DFT results

LaOH (space group No. 216) by r²SCAN => calculated band gap 3.9 eV
NbNi3 (space group P63/mmc) by MGGAC => density of states within about 0.4 eV of the Fermi level 0.573 states/eV per atom
Sn2Pd5Ag5 (space group No. 47), superlattice period 1 + 1 by r²SCAN => mean distance from Ag to its 12 nearest neighbours 2.877 Å
WVLa2N4 (space group No. 123), superlattice period 1 + 1 by PET-OMat-S (machine-learned potential) => shear modulus (Hill average) 119.9 GPa, Young's modulus (Hill average) 291.1 GPa, elastic constant C11 434.4 GPa, elastic constant C12 136.9 GPa, elastic constant C13 76.99 GPa, elastic constant C33 201.9 GPa
InAuHf2 (space group No. 139) by GGA-PBEsol => calculated band gap 0.0 eV
Hf2Ti2In (space group Pmmn), 2 + 2 superlattice by GGA-PBEsol => energy of formation -0.1 eV/atom
Nb4Se3S3 (space group No. 2), superlattice period 2 + 2 by GGA-PBEsol => volume 19 Å³/atom
PtPdMo (space group No. 65), superlattice period 1 + 1 by HSE03 => volume 15 Å³/atom